First-principles data

A Nb–N defect pair (Nb_Hf–N_i) in monoclinic HfO2 in #14 was studied in DFT (r2SCAN) (remark: Nb_Hf–N_i(-3) can rearrange into a lower defect; Nb_Hf–N_i can rearrange into a lower defect; N_i(-3) can rearrange into a lower defect; the host may rearrange around N_i(-3); N_i can rearrange into a lower defect), where its binding energy (positive if they attract) (Nb_Hf(0) + N_i(-3) → Nb_Hf–N_i(-3)) equals 0.41 eV.

A (01-11) slab of Dy2O2(CN2) in #164 (O-terminated, with N beneath, from the bulk band edges) was studied in DFT (r2SCAN) (remark: 4f levels left out), where its ionization potential equals 5.89 eV.

Zr on Sc's site in ZnSc2S4 in Fd-3m (in the growth that favours it most) was studied in r²SCAN with HSE06 band edges, where its formation energy with Fermi level in mid gap equals -0.79 eV.

Within DFT (r2SCAN), the (103) surface of YCo2B2 in I4/mmm (ending in Co over B) is found to have a surface energy of 2.23 J/m2.

Within r²SCAN with HSE06 band edges, a N substitutional on O (N_O) in Sr3(BO3)P in #194 (remark: further charges may be stable) is found to have a unpaired electrons (charge 0) of 1 and a unpaired electrons (charge -1) of 0.00.

Within hybrid DFT (HSE06), a F substitutional on O (F_O) in Mg3TeO6 in #148 (site 18f at 0.03 0.2 0.4) (remark: further charges may be stable) is found to have a transition level above valence band (+1/-1) of 3.80 eV and a transition level below conduction band (+1/-1) of 1.30 eV.

Within hybrid DFT (HSE06), the (100) surface of Be5Te3Se2 in I-4m2 (ending in Be5Te3Se2 over Be5Te3Se2, from the bulk band edges) is found to have an ionization potential of 5.73 eV.

A Li substitutional on Sn (Li_Sn) in rutile SnO2 was studied in r²SCAN with HSE06 band edges (remark: further charges may be stable), where its unpaired electrons (charge -1) equals 2, its unpaired electrons (charge -2) equals 1 and its unpaired electrons (charge -3) equals 0.00.

Within r²SCAN with HSE06 band edges, antisite O on the F sublattice (O_F) in BaZn(BO3)F in #174 is found to have a zero phonon line (electron capture at charge 0) of 3.57 eV, a relaxation energy (electron capture at charge 0) of 1.14 eV, a mean phonon energy (electron capture at charge 0) of 56 meV, a lower bound on the Huang Rhys factor (electron capture at charge 0) of 20.4, a classical barrier to nonradiative capture (electron capture at charge 0) of 1.29 eV and an emission peak if radiative (electron capture at charge 0) of 2.43 eV.

Within r²SCAN with HSE06 band edges, a Sr-site vacancy (V_Sr) in SrHfSi3O9 in #188 (in the growth that favours it most) (remark: further charges may be stable) is found to have a formation energy with Fermi level at valence band top (charge -1) of 5.88 eV and a formation energy with Fermi level at valence band top (charge -2) of 7.72 eV.

Antisite Ta on the Lu sublattice (Ta_Lu) in M-type LuTaO4 in #15 was studied in r²SCAN with HSE06 band edges, where its zero phonon line (hole capture at charge +1) equals 3.99 eV, its relaxation energy (hole capture at charge +1) equals 0.90 eV, its mean phonon energy (hole capture at charge +1) equals 74 meV, its lower bound on the Huang Rhys factor (hole capture at charge +1) equals 12.2, its classical barrier to nonradiative capture (hole capture at charge +1) equals 2.64 eV and its emission peak if radiative (hole capture at charge +1) equals 3.08 eV.

Ag2MgGeS4(112) in #82 (S-terminated, with 2 S beneath, from the bulk band edges) was studied in DFT (r2SCAN), where its electron affinity equals 4.80 eV.

A (110) slab of Ag2BeSnS4 (silver beryllium tin sulfide) in #121 (terminated by half a layer of Ag, with S beneath, from the bulk band edges) was studied in hybrid DFT (HSE06), where its electron affinity equals 4.90 eV.

A Pm substitutional on Cu (Pm_Cu) in Cu2SiSe3 in #9 (site 4a at 0 0.09 0, in the growth that favours it most) was studied in r²SCAN with HSE06 band edges (remark: further charges may be stable), where its formation energy with Fermi level at valence band top (charge +2) equals 1.81 eV, its formation energy with Fermi level at valence band top (charge +1) equals 2.80 eV and its formation energy with Fermi level at valence band top (charge 0) equals 3.44 eV.

The (001) surface of BeAs2 in C2/c (ending in BeAs over 2 As, from the bulk band edges) was studied in DFT (r2SCAN), where its electron affinity equals 3.98 eV.

Within r²SCAN+U, a (010) slab of ZnNi4O5 (zinc nickel oxide) in #12 (ZnNi4O5-terminated, with ZnNi4O5 beneath) is found to have a surface energy of 2.14 J/m2.